hybrid DFT (HSE06) run on α-Al2O3 (space group R-3c), Ge on Al's site next to Zr on Al's site, charge +1, spin 1/2, about C3 symmetry, nucleus: Zr with 6 O at 2.04 to 2.08 Å, part of the defect, 2.74 Å from the atom with the most spin (remark: this charge is never the stable one) finished: net f spin on the atom (in its PAW sphere) = 0.001 electrons